Simulation summary

Formula  Symmetry  System  Method  Volume [Å³/atom]
CmPd3  Pm-3m  -1.5% uniaxial strain along [110]  GGA-PBEsol  17.0